| compound | symmetry | system | functional | remark | formation energy [eV] |
|---|---|---|---|---|---|
| monoclinic HfTiMo₂Si₄ (hafnium titanium molybdenum silicide) | Pm | neutral antisite hafnium on the titanium sublattice, 32-atom cell, from the pure elements | vdW-DF-cx | doubtful: it includes the strain energy of another functional's geometry | -0.1 |
| tetragonal intermetallic Al₃Sn | I4/mmm | neutral tin-site vacancy, 32-atom cell, Al-rich | PBEsol | doubtful | 0.6 |
| In2GaTe3 | Immm | neutral Te vacancy (site 1 of 2), 30-atom cell, from the pure elements | PBE | - | 1.4 |
| cubic germanium nitride | I-43d | neutral interstitial germanium, 28-atom cell, N-rich | r2SCAN | doubtful: it includes the strain energy of another functional's geometry | 8.7 |
| trigonal intermetallic PtCu₃Al₆ | P3m1 | neutral copper-site vacancy (site 2 of 3), 30-atom cell, from the pure elements | optB88-vdW | doubtful: it includes the strain energy of another functional's geometry | 0.2 |
| tetragonal intermetallic Fe₆PtPd | P4/mmm | neutral iron-site vacancy (site 2 of 2), 32-atom cell, from the pure elements | PBEsol | - | 1.6 |
| trigonal In₂GaP₃ (indium gallium phosphide) | P3m1 | neutral gallium-site vacancy, 24-atom cell, from the pure elements | PBEsol | doubtful | 4.0 |
| orthorhombic GeSiO₄ | Cmmm | neutral antisite germanium on the silicon sublattice, 48-atom cell, from the pure elements | SevenNet-0 (machine-learned potential) | - | 3.0 |
| Al2NP | P3m1 | neutral P-on-Al antisite (4-fold site), 36-atom cell, from the pure elements | PET-OMat-S (machine-learned potential) | - | 1.6 |
| MgInAlO4 | R3m | neutral Mg-on-Al antisite, 28-atom cell, from the pure elements | PBE | doubtful: it includes the strain energy of another functional's geometry | 3.0 |
| orthorhombic PbTi₃O₈ (lead titanium oxide) | Cmmm | neutral oxygen-site vacancy (next to 1 Pb and 2 Ti), 24-atom cell, from the pure elements | SevenNet-l3i5 (machine-learned potential) | - | 1.4 |
| Ga₂TeSe | - | neutral antisite selenium on the tellurium sublattice in a sheet, 36-atom cell, from the pure elements | PBEsol | doubtful: it includes the strain energy of another functional's geometry | -0.5 |